tetragonal Ca2GeSiN4 [I-4], P substitutional on Si | r2SCAN with HSE06 band edges | Ec − ε(−2/−3) 0.23 eV
Tb (0001) (P63/mmc) grown on BiPO4 (10-10) (P3121) | r2SCAN+rVV10 | interfacial dipole shift -1.90 eV
Lu/6H-SiC (000-1) Schottky contact | r2SCAN | interfacial energy γ 0.48 J/m²
orthorhombic La3Mg2Pt2AuIn [Amm2] | r2SCAN | main component Vzz of the EFG tensor at Pt 31.5 ×10²¹ V/m² | electric field gradient asymmetry η at the platinum nucleus 0.30
triclinic Ba7Cr(BO3)6 [P-1] | r2SCAN+U shifted to the HSE06 gap | optical absorption coefficient for vertical transitions at a wavelength of 589 nm 9.1 per μm
tetragonal Hf3MnCo2 [P4/mmm] | r2SCAN+SOC | orbital moment per Mn atom (M ∥ a) 0.001 μB | orbital moment per Co atom (M ∥ a) 0.059 μB
triclinic ZnVSF5 [P-1] | r2SCAN+U | net magnetization 0.00 μB/atom
trigonal HgGaBr [P3m1] | r2SCAN+rVV10 | main component Vzz of the EFG tensor at Hg 4.24 ×10²¹ V/m² | electric field gradient asymmetry η at the mercury nucleus 0.00 | absolute value of the nuclear quadrupole coupling constant of mercury 39.6 MHz | frequency of the uppermost Hg NQR line 19.8 MHz
orthorhombic SrTiO3 [Imma], Al substitutional on Ti, defect formation energy minimized over growth conditions | r2SCAN with HSE06 band edges (remark: By its imaginary polar vibration the perfect crystal would distort at 0 K, and these numbers are for the undistorted form) | formation energy at the VBM for charge state -1 1.61 eV
orthorhombic K2AuSb [Cmcm], 197Au Mössbauer resonance | r2SCAN+rVV10 | quadrupole splitting (QS) at the Au site -5.06 mm/s | main component Vzz of the EFG tensor at Au -47.7 ×10²¹ V/m² | electric field gradient asymmetry η at the gold nucleus 0.06
P63mc CdS(0001)A on Fm-3m PbS(111) | r2SCAN+rVV10 with HSE06 band edges | valence-band offset (CdS minus PbS) -1.58 eV | conduction-band offset (CdS minus PbS) 0.31 eV
ternary skutterudite Rh2Ge3Se3 [R-3], interstitial H | HSE06 | ε(+1/−1) − Ev 0.22 eV | Ec − ε(+1/−1) 0.75 eV
tetragonal NiPd9Cu2 [P4/mmm] | r2SCAN | DOS at the Fermi level 1.05 per eV per atom
orthorhombic NiPd5Au2 [Pbam] | r2SCAN | main component Vzz of the EFG tensor at Au -4.14 ×10²¹ V/m² | electric field gradient asymmetry η at the gold nucleus 0.09
GaAs, Mn substitutional on Ga, defect formation energy minimized over growth conditions | r2SCAN with HSE06 band edges | formation energy at the VBM for charge state 0 1.03 eV | formation energy at the VBM for charge state -1 1.28 eV
tetragonal Y2Ag3AuAl4 [P-4m2], 197Au Mössbauer resonance | r2SCAN | quadrupole splitting (QS) at the Au site -0.98 mm/s | main component Vzz of the EFG tensor at Au -9.26 ×10²¹ V/m² | electric field gradient asymmetry η at the gold nucleus 0.00
orthorhombic Rb5AuO2 [Cmcm] | r2SCAN+rVV10 | main component Vzz of the EFG tensor at Au 0.99 ×10²¹ V/m² | electric field gradient asymmetry η at the gold nucleus 0.12 | absolute value of the nuclear quadrupole coupling constant of gold 13.0 MHz | frequency of the uppermost Au NQR line 6.53 MHz
non-crystalline La18.18Hf18.18O63.64, interstitial Cl, arithmetic mean over sites | HSE06 (remark: this method failed its lab check; a learned potential made the glass) | ε(0/−1) − Ev 0.90 eV | Ec − ε(0/−1) 4.43 eV
rhombohedral ZnMn3O7 [R-3] | r2SCAN+SOC | μ_orb of Mn (spins ∥ c) -0.014 μB
interface of AlAs0.5625Sb0.4375 with In0.5Ga0.5As, coherently strained to (001)-oriented InP | HSE06+SOC | valence-band offset (AlAs0.5625Sb0.4375 minus In0.5Ga0.5As) -0.069 eV
tetragonal Ca2PtZn7 [P-4m2] | r2SCAN | main component Vzz of the EFG tensor at Pt -4.42 ×10²¹ V/m² | electric field gradient asymmetry η at the platinum nucleus 0.00
trigonal AgAuNb2S4 [P-3m1] | r2SCAN | main component Vzz of the EFG tensor at Au -40.7 ×10²¹ V/m² | electric field gradient asymmetry η at the gold nucleus 0.00 | absolute value of the nuclear quadrupole coupling constant of gold 539 MHz | frequency of the uppermost Au NQR line 269 MHz
rhombohedral FrK2Au3Sb2 [R-3m] | r2SCAN+rVV10 | main component Vzz of the EFG tensor at Au -41.9 ×10²¹ V/m² | electric field gradient asymmetry η at the gold nucleus 0.11 | absolute value of the nuclear quadrupole coupling constant of gold 554 MHz | frequency of the uppermost Au NQR line 277 MHz
tetragonal TaFe2Pt [I-4m2] | r2SCAN | main component Vzz of the EFG tensor at Ta -2.82 ×10²¹ V/m² | absolute value of the nuclear quadrupole coupling constant of tantalum 216 MHz | frequency of the uppermost Ta NQR line 46.3 MHz | main component Vzz of the EFG tensor at Pt -2.91 ×10²¹ V/m² | electric field gradient asymmetry η at the platinum nucleus 0.00